{"compound": "V2Pd2AgAu", "space_group": "C2", "method": "mBEEF", "density of states within about 0.4 eV of the Fermi level [states/eV per atom]": 0.812, "spin polarisation near the Fermi level [%]": 38.73, "largest spin moment on one atom [μB]": 1.931}
{"compound": "BaLaCuO4", "space_group": "I4mm", "method": "DFT-HSE06", "density of states within about 0.4 eV of the Fermi level [states/eV per atom]": 0.199}
{"compound": "NbPdGe", "space_group": "Pnma", "method": "DFT-PBEsol", "density of states within about 0.4 eV of the Fermi level [states/eV per atom]": 0.597}
{"compound": "Ti6N", "space_group": "P-31m", "method": "vdW-DF-cx", "density of states within about 0.4 eV of the Fermi level [states/eV per atom]": 0.994}
{"compound": "Zr2Ti3V3N4", "space_group": "Pm", "method": "DFT-PBEsol", "density of states within about 0.4 eV of the Fermi level [states/eV per atom]": 0.634}
{"compound": "Au5Cu7", "space_group": "C2/m", "system": "neutral missing Au atom (VAu) (next to 2 Au and 10 Cu), 36-site supercell", "method": "DFT-r2SCAN", "density of states within about 0.4 eV of the Fermi level [states/eV per atom]": 0.293}
{"compound": "rock-salt niobium(IV) carbide", "system": "N replacing C (NC), 25% N doping", "method": "DFT (LDA)", "density of states within about 0.4 eV of the Fermi level [states/eV per atom]": 0.386}
{"compound": "Ti4Ni2P3", "space_group": "Amm2", "system": "Ta substituting for Ti (site 1 of 3), 1 in 16", "method": "rev-vdW-DF2", "density of states within about 0.4 eV of the Fermi level [states/eV per atom]": 0.581}
{"compound": "Cd4SnSe5", "space_group": "C2/m", "system": "Bi substituting for Cd (site 1 of 2), 1 in 12", "method": "r²SCAN+rVV10", "density of states within about 0.4 eV of the Fermi level [states/eV per atom]": 0.091}
{"compound": "Sc4CuC2Sb", "space_group": "P-6m2", "system": "neutral Sb-on-Cu antisite, 32-atom cell", "method": "DFT (LDA)", "density of states within about 0.4 eV of the Fermi level [states/eV per atom]": 0.440}
{"compound": "ordered Hf0.5Zr0.5TaGe", "space_group": "I4mm", "system": "W replacing Ta (WTa), 1/10 substitution", "method": "r²SCAN+SOC", "density of states within about 0.4 eV of the Fermi level [states/eV per atom]": 0.386}
{"compound": "Hf3Mn2Ag", "space_group": "P4/mmm", "method": "DFT-r2SCAN", "density of states within about 0.4 eV of the Fermi level [states/eV per atom]": 0.716}
{"compound": "Sr2Pt3AuGe4", "space_group": "P-4m2", "system": "neutral missing Pt atom (VPt) (4-fold site), 30-site supercell", "method": "r²SCAN+SOC", "density of states within about 0.4 eV of the Fermi level [states/eV per atom]": 0.408}
{"compound": "Mg2WPd9", "space_group": "P4/mmm", "system": "Zn substituting for Mg, 1 in 8", "method": "r²SCAN+D3(BJ)", "density of states within about 0.4 eV of the Fermi level [states/eV per atom]": 0.609}
{"compound": "ordered Zr0.875Ti0.125N", "space_group": "P4/mmm", "system": "neutral missing Zr atom (VZr) (site 2 of 3), 32-site supercell", "method": "DFT-HSE06", "density of states within about 0.4 eV of the Fermi level [states/eV per atom]": 0.280}
{"compound": "La2Pt3Sn", "space_group": "P63/mmc", "system": "Al replacing Sn (AlSn), 1/6 substitution", "method": "DFT-PBEsol", "density of states within about 0.4 eV of the Fermi level [states/eV per atom]": 0.716}